Simulation summary

Calculations on the silyl-transfer reaction Zn(CH3)2 + SiH4 → Zn(SiH3)(CH3) + CH4 in the gas phase with ωB97X-D3(BJ) yield a bond length r(Zn–C) (reactant 1, reacting bond) of 1.94 Å, a Mayer bond order (MBO) of the reactive Zn–C bond in the first reactant of 1.01, a Zn partial charge in the first reactant (Hirshfeld scheme) of 0.48 e, a reacting H-Si bond distance in reactant 2 of 1.48 Å and a Mayer bond index for the H-Si bond that reacts in the second reactant of 0.96.

Calculations on an O vacancy defect near the interface of an amorphous Al2O3 film with a β-Ga2O3(-201) substrate (3.1 Å into the β-Ga2O3 from interface 2, at a site bonded to 3 Ga) with DFT-HSE06 (remark: one site in one model; this method missed its lab check) yield an ε(+2/0) above the β-Ga2O3 valence band maximum of 3.35 eV, a transition level below conduction band of β-Ga2O3 (+2/0) of 0.84 eV, an E(+2/0) − EV, with EV of amorphous Al2O3 of 2.65 eV and an EC − Et (+2/0, a-Al2O3) of 2.79 eV.